compound  case  functional  remark  result
amorphous In-Ga-Zn oxide (In:Ga:Zn = 10:1:1)  O atom (of a hydroxyl; neighbours In at 2.14 Å (which has 5 O), In at 2.20 Å (6 O); H at 0.977 Å; 0.98 Å from the defect) at interstitial H (charge +1; as a hydroxyl; nearest metals In at 2.6 Å, Ga at 2.7 Å, In at 2.7 Å, In at 3.3 Å and In at 3.4 Å)  LAK with a full core hole on r²SCAN geometries  such values missed their lab check; a learned potential made the glass; includes a lasting rearrangement of the glass  shift of the onset of the O K-edge absorption (relative to the same atom without the defect) 1.43 eV; shift of the centroid of the O K-edge absorption (relative to the same atom without the defect) 0.74 eV
amorphous phase of In-Ga-Zn-O with 1:4:1 cation stoichiometry  O atom (neighbours Ga at 1.83 Å (which has 4 O), Ga at 1.89 Å (4 O), Ga at 1.92 Å (4 O); 2.22 Å from the defect) at an O vacancy (charge +2; the missing O was bonded to 3 Ga; nearest metals Ga at 2.0 Å, Ga at 2.1 Å, Ga at 2.2 Å, Ga at 2.9 Å and Ga at 3.5 Å)  r²SCAN with half a core hole  such values missed their lab check; a learned potential made the glass; includes a lasting rearrangement of the glass  shift of the onset of the O K-edge absorption (relative to the same atom without the defect) -0.10 eV; shift of the centroid of the O K-edge absorption (relative to the same atom without the defect) -0.03 eV
amorphous phase of In-Ga-Zn-O with 4:2:3 cation stoichiometry  O atom (of a hydroxyl; neighbours Zn at 1.97 Å (which has 4 O), In at 2.11 Å (5 O); H at 0.967 Å; 0.97 Å from the defect) at interstitial H (charge +1; as a hydroxyl; nearest metals Zn at 2.5 Å, In at 2.6 Å, Ga at 2.6 Å, In at 3.3 Å and Ga at 3.4 Å)  LAK with a full core hole on r²SCAN geometries  such values missed their lab check; a learned potential made the glass; includes a lasting rearrangement of the glass  shift of the onset of the O K-edge absorption (relative to the same atom without the defect) 1.32 eV; shift of the centroid of the O K-edge absorption (relative to the same atom without the defect) 0.72 eV
indium zinc oxide (amorphous, 1 In per 5 Zn)  O atom (neighbours Zn at 1.94 Å (which has 4 O), Zn at 2.02 Å (4 O), In at 2.11 Å (5 O), In at 2.31 Å (5 O); 2.4 Å from the defect) at an O vacancy (charge +2; the missing O was bonded to 2 In and 2 Zn; nearest metals Zn at 2.3 Å, Zn at 2.4 Å, In at 2.4 Å, In at 2.7 Å and Zn at 2.9 Å)  r²SCAN with a full core hole  such values missed their lab check; a learned potential made the glass  shift of the onset of the O K-edge absorption (relative to the same atom without the defect) 0.04 eV; shift of the centroid of the O K-edge absorption (relative to the same atom without the defect) -0.31 eV
amorphous In-Ga oxide (In:Ga = 3:1)  O atom (neighbours Ga at 1.87 Å (which has 4 O), Ga at 1.92 Å (4 O), In at 2.33 Å (6 O), In at 2.34 Å (5 O); 2.58 Å from the defect) at an O vacancy (charge +2; the missing O was bonded to 2 In and 2 Ga; nearest metals Ga at 2.2 Å, Ga at 2.3 Å, In at 2.3 Å, In at 2.4 Å and Ga at 3.6 Å)  LAK with a full core hole on r²SCAN geometries  such values missed their lab check; a learned potential made the glass  shift of the onset of the O K-edge absorption (relative to the same atom without the defect) -0.29 eV; shift of the centroid of the O K-edge absorption (relative to the same atom without the defect) -0.23 eV
a-InGaZnO₄ (cooling rate 3 K/ps)  O atom (neighbours Ga at 1.77 Å (which has 3 O), Ga at 1.83 Å (4 O), Zn at 2.08 Å (5 O); 3.12 Å from the defect) at an O vacancy (charge +2; the missing O was bonded to 1 In, 1 Ga and 1 Zn; nearest metals In at 2.1 Å, Ga at 2.4 Å, Zn at 2.7 Å, Ga at 3.6 Å and Ga at 3.7 Å)  r²SCAN with half a core hole  such values missed their lab check; a learned potential made the glass; includes a lasting rearrangement of the glass  shift of the onset of the O K-edge absorption (relative to the same atom without the defect) -1.27 eV; shift of the centroid of the O K-edge absorption (relative to the same atom without the defect) -0.29 eV
gallium zinc oxide (amorphous, 2 Ga per 1 Zn)  O atom (neighbours Ga at 1.90 Å (which has 4 O), Ga at 1.91 Å (4 O), Ga at 1.93 Å (4 O); 2.78 Å from the defect) at an O vacancy (charge 0; the missing O was bonded to 2 Ga and 1 Zn; nearest metals Ga at 1.7 Å, Zn at 1.7 Å, Ga at 2.4 Å, Ga at 3.2 Å and Ga at 3.5 Å)  r²SCAN with half a core hole  such values missed their lab check; a learned potential made the glass  shift of the onset of the O K-edge absorption (relative to the same atom without the defect) -0.10 eV; shift of the centroid of the O K-edge absorption (relative to the same atom without the defect) -0.23 eV
gallium zinc oxide (amorphous, 1 Ga per 2 Zn)  O atom (of those within 4 Å) whose 1s level changes most at an O vacancy (charge 0)  LAK with a full core hole on r²SCAN geometries  such values missed their lab check; a learned potential made the glass; some sites include a lasting rearrangement of the glass  shift of the onset of the O K-edge absorption (relative to the same atom without the defect, highest of 28 sites) 0.41 eV; scatter (1σ) of the shift of the onset of the O K-edge absorption (over 28 sites) 0.31 eV; shift of the onset of the O K-edge absorption (relative to the same atom without the defect, mean over the 6 sites where it's bonded to 2 Ga and 1 Zn) -0.39 eV; shift of the onset of the O K-edge absorption (relative to the same atom without the defect, mean over the 5 sites where it's bonded to 1 Ga and 2 Zn) -0.34 eV; shift of the onset of the O K-edge absorption (relative to the same atom without the defect, mean over the 5 sites where it's bonded to 1 Ga and 3 Zn) -0.48 eV; shift of the onset of the O K-edge absorption (relative to the same atom without the defect, mean over the 8 sites where it's bonded to 4 Zn) -0.15 eV
amorphous phase of In-Ga-Zn-O with 1:1:2 cation stoichiometry  O atom (neighbours Ga at 1.92 Å (which has 4 O), Zn at 1.97 Å (4 O), Zn at 1.99 Å (4 O), Zn at 2.05 Å (4 O); 2.48 Å from the defect) at an O vacancy (charge +2; the missing O was bonded to 1 In and 3 Zn; nearest metals Zn at 2.0 Å, Zn at 2.0 Å, Zn at 2.3 Å, In at 2.4 Å and In at 3.3 Å)  LAK with a full core hole on r²SCAN geometries  such values missed their lab check; a learned potential made the glass; includes a lasting rearrangement of the glass  shift of the onset of the O K-edge absorption (relative to the same atom without the defect) -0.19 eV; shift of the centroid of the O K-edge absorption (relative to the same atom without the defect) -0.24 eV
amorphous phase of In-Ga-Zn-O with 2:1:1 cation stoichiometry  O atom (neighbours In at 2.05 Å (which has 5 O), In at 2.09 Å (6 O), In at 2.19 Å (6 O); 2.94 Å from the defect) at an O vacancy (charge 0; the missing O was bonded to 1 In, 2 Ga and 1 Zn; nearest metals Ga at 1.6 Å, Ga at 1.6 Å, In at 2.2 Å, Zn at 2.4 Å and In at 3.7 Å)  r²SCAN with a full core hole  such values missed their lab check; a learned potential made the glass  shift of the onset of the O K-edge absorption (relative to the same atom without the defect) -0.53 eV; shift of the centroid of the O K-edge absorption (relative to the same atom without the defect) 0.07 eV
gallium zinc oxide (amorphous, 5 Ga per 1 Zn)  O atom (neighbours Ga at 1.87 Å (which has 5 O), Ga at 1.95 Å (6 O), Ga at 1.98 Å (5 O), Ga at 2.34 Å (4 O); 3.74 Å from the defect) at an O vacancy (charge 0; the missing O was bonded to 3 Ga; nearest metals Ga at 1.5 Å, Ga at 1.6 Å, Ga at 2.2 Å, Ga at 3.1 Å and Zn at 3.5 Å)  LAK with a full core hole on r²SCAN geometries  such values missed their lab check; a learned potential made the glass  shift of the onset of the O K-edge absorption (relative to the same atom without the defect) -0.50 eV; shift of the centroid of the O K-edge absorption (relative to the same atom without the defect) -0.29 eV
amorphous phase of In-Ga-Zn-O with 3:1:2 cation stoichiometry  O atom (neighbours Zn at 1.93 Å (which has 4 O), Zn at 2.11 Å (4 O), In at 2.18 Å (5 O), In at 2.33 Å (5 O); 2.49 Å from the defect) at an O vacancy (charge +2; the missing O was bonded to 1 In and 3 Zn; nearest metals Zn at 2.2 Å, In at 2.3 Å, Zn at 2.5 Å, Zn at 2.5 Å and Zn at 3.4 Å)  r²SCAN with a full core hole  such values missed their lab check; a learned potential made the glass  shift of the onset of the O K-edge absorption (relative to the same atom without the defect) 0.29 eV; shift of the centroid of the O K-edge absorption (relative to the same atom without the defect) 0.08 eV
gallium zinc oxide (amorphous, 1 Ga per 5 Zn)  O atom (neighbours Zn at 1.83 Å (which has 4 O), Zn at 1.90 Å (4 O), Zn at 1.90 Å (4 O); 3.15 Å from the defect) at an O vacancy (charge 0; the missing O was bonded to 4 Zn; nearest metals Zn at 1.4 Å, Zn at 1.9 Å, Zn at 1.9 Å, Ga at 3.3 Å and Zn at 3.5 Å)  LAK with a full core hole on r²SCAN geometries  such values missed their lab check; a learned potential made the glass  shift of the onset of the O K-edge absorption (relative to the same atom without the defect) -0.28 eV; shift of the centroid of the O K-edge absorption (relative to the same atom without the defect) 0.00 eV
indium zinc oxide (amorphous, 5 In per 1 Zn)  O atom (of a hydroxyl; neighbours In at 2.10 Å (which has 4 O), In at 2.29 Å (6 O), In at 2.38 Å (6 O); H at 1.002 Å; 1.0 Å from the defect) at interstitial H (charge +1; as a hydroxyl; nearest metals In at 2.5 Å, In at 2.7 Å, In at 2.8 Å, In at 2.8 Å and In at 2.9 Å)  LAK with a full core hole on r²SCAN geometries  such values missed their lab check; a learned potential made the glass  shift of the onset of the O K-edge absorption (relative to the same atom without the defect) 2.11 eV; shift of the centroid of the O K-edge absorption (relative to the same atom without the defect) 0.97 eV
amorphous In-Ga-Zn oxide (In:Ga:Zn = 2:1:2)  O atom (neighbours Ga at 1.91 Å (which has 4 O), Zn at 2.02 Å (4 O), Zn at 2.15 Å (4 O), In at 2.18 Å (5 O); 2.38 Å from the defect) at an O vacancy (charge +2; the missing O was bonded to 1 In, 1 Ga and 2 Zn; nearest metals Ga at 2.1 Å, Zn at 2.4 Å, In at 2.6 Å, Zn at 2.8 Å and In at 3.1 Å)  r²SCAN with half a core hole  such values missed their lab check; a learned potential made the glass; includes a lasting rearrangement of the glass  shift of the onset of the O K-edge absorption (relative to the same atom without the defect) 0.39 eV; shift of the centroid of the O K-edge absorption (relative to the same atom without the defect) -0.17 eV
amorphous In-Ga oxide (In:Ga = 1:5)  O atom (of those within 4 Å) whose 1s level changes most at an O vacancy (charge +2)  r²SCAN with half a core hole  such values missed their lab check; a learned potential made the glass; some sites aren't minima in HSE06; most sites include a lasting rearrangement of the glass  shift of the onset of the O K-edge absorption (relative to the same atom without the defect, highest of 38 sites) 0.87 eV; scatter (1σ) of the shift of the onset of the O K-edge absorption (over 38 sites) 0.70 eV; shift of the onset of the O K-edge absorption (relative to the same atom without the defect, mean over the 4 sites where it's bonded to 2 Ga) -1.35 eV; shift of the onset of the O K-edge absorption (relative to the same atom without the defect, mean over the 20 sites where it's bonded to 3 Ga) 0.23 eV; shift of the onset of the O K-edge absorption (relative to the same atom without the defect, mean over the 4 sites where it's bonded to 2 In and 2 Ga) 0.20 eV; shift of the onset of the O K-edge absorption (relative to the same atom without the defect, mean over the 6 sites where it's bonded to 1 In and 2 Ga) -0.39 eV